formula, symmetry, system, experiment, theory, remark, result
La1 O3 Y1(11-20) surface, P-3m1, 5.6 Å slab, -, LDA, -, valence band maximum below the vacuum level 4.09 eV
antifluorite Mg2Ge(111) surface, Fm-3m, 14.7 Å slab, -, HSE06+D3(BJ), -, E_vac − E_CBM 2.64 eV
diamond cubic Sn, -, -, "Debye temperature = 210 K (gray); Sn (I41/amd): longitudinal speed of sound = 3380 m/s (293 K), transverse speed of sound = 1.7 km/s (isotropic); Sn (tetragonal, I41/amd): Poisson's ratio = 0.33 (298 K)", PBE, -, "Poisson's ratio (Voigt–Reuss–Hill average) 0.260; speed of sound (longitudinal, polycrystalline) 3.438 km s⁻¹; S-wave velocity of the polycrystalline material 1.959 km s⁻¹; Debye temperature from elastic wave velocities 194.8 K"
ordered Mg0.5Cd0.5S(110) surface, P4/mmm, 10.6 Å slab, -, PBE, doubtful: it includes the strain energy of another functional's geometry, surface energy γ 0.26 J m-2